Calculated properties

Calculations on Nb6AlIn [Pm-3] with DFT (PBE) yield a unit cell dimension a of 5.258 Å.